Computed values

With r2SCAN+rVV10, we obtain for the reaction In(CH3)2* → InCH3* + CH3* (decomposition of an adsorbed fragment; the group's CH3 moves to a surface Al atom that is three or more bonds from its site, and its In atom bonds to a surface N atom that is two bonds from its site) at two bonded surface atoms (Al-H and N-In(CH3)2) on otherwise clean AlN(10-10) (1.23 nm² cell) (remark: the saddle may be that of another motion) a saddle-point distance R(C···Al) of the bond formed in the reaction of 3.05 Å, a saddle-point distance R(In···N) of the bond formed in the reaction of 3.43 Å and a TS bond length of the scissile In-C bond of 2.20 Å.